Formula; Space group; Case; Functional; Relative coherence contribution to the lattice thermal conductivity at 300 K (BTE, machine-learned potential, mass of one element modified) [%]; 4ph share of the total scattering rate of heat-carrying phonons at 300 K (phonon BTE with an ML potential, mass substitution on one element) [%]; κ-weighted median phonon MFP at 300 K with mass substitution on one element (Boltzmann transport, ML force field) [nm]
Li2SrCu2N2; I41/amd; temperature: 300, mass of: Cu, mass: 35.2; Boltzmann equation in PET-MAD, on a structure that the potential relaxed and DFT didn't, with Cu's mass set to 35.2; 9; 8; 17.7
GaNaO4Sn; #59; temperature: 300, mass of: Na, mass: 39.1; Boltzmann equation in PET-MAD, on a structure that the potential relaxed and DFT didn't, with Na's mass set to 39.1; 11; 5; 12.3